Calculated properties

r²SCAN gives rhombohedral NbZr2Hf2N5 in R-3m a formation energy of -1.76 eV/atom.